ottemannite tin sesquisulfide (-1.5% (001) biaxial strain) was studied in r²SCAN+rVV10, where its strain energy equals 2.506 meV atom⁻¹ and its average in-plane stress (tensile positive) equals -1.144 GPa. fluorite-type CoSi2 (Fm-3m) (+3% biaxial strain in the (110) plane) was studied in GFN1-xTB (tight binding), where its strain energy equals 12.63 meV atom⁻¹ and its average in-plane stress (tensile positive) equals 4.529 GPa. copper aluminum sulfide (CuAlS2) (P6_3/mmc) (uniaxial [11-20] strain of +2.4%) was studied in vdW-DF-C09, where its strain energy equals 3.253 meV atom⁻¹ and its longitudinal stress in uniaxial tension (+) or compression (−) equals 2.302 GPa. Ba3SrAg4Se6 (Cm) (-1.5% biaxial strain in the (100) plane) was studied in PET-OMat-S (machine-learned potential), where its strain energy equals 3.017 meV atom⁻¹ and its average in-plane stress (tensile positive) equals -1.169 GPa. Within PBEsol, InAlSb2 (R3m) (+0.75% biaxial strain in the (0001) plane) is found to have a strain energy of 0.919 meV atom⁻¹ and an average in-plane stress (tensile positive) of 0.739 GPa. Within MS0, ordered Mg0.75Hg0.25S (P-43m) (under uniaxial strain of -2.25% in the [001] direction, other dimensions fixed) is found to have a strain energy of 3.069 meV atom⁻¹ and a longitudinal stress in uniaxial tension (+) or compression (−) of -1.755 GPa. AgCuHgGeSe4 (I-4) (+0.5% biaxial strain in the (100) plane) was studied in N12, where its strain energy equals 0.148 meV atom⁻¹ and its average in-plane stress (tensile positive) equals 0.271 GPa. Within LDA, zinc-blende Si0.5Ge0.5 (F-43m) (-1% (110) biaxial strain) is found to have a strain energy of 2.604 meV atom⁻¹ and an average in-plane stress (tensile positive) of -1.951 GPa. Within SevenNet-0 (machine-learned potential), Zn3Mg2S4Te (R3m) (+0.75% (0001) biaxial strain) is found to have a strain energy of 0.838 meV atom⁻¹ and an average in-plane stress (tensile positive) of 0.764 GPa. Within PBEsol, Zn4CdS3Te2 (R3m) (under biaxial strain of +1.5% in the (11-20) plane, other dimensions fixed) is found to have a strain energy of 4.568 meV atom⁻¹ and an average in-plane stress (tensile positive) of 1.998 GPa. Within SevenNet-l3i5 (machine-learned potential), CdZnHgMgTe4 (Cm) (under biaxial strain of -3% in the (010) plane, other dimensions fixed) is found to have a strain energy of 15.99 meV atom⁻¹ and an average in-plane stress (tensile positive) of -2.605 GPa. AlIn2N3 (P3m1) (under uniaxial strain of -1.5% in the [0001] direction, other dimensions fixed) was studied in N12, where its strain energy equals 3.244 meV atom⁻¹ and its longitudinal stress in uniaxial tension (+) or compression (−) equals -4.914 GPa.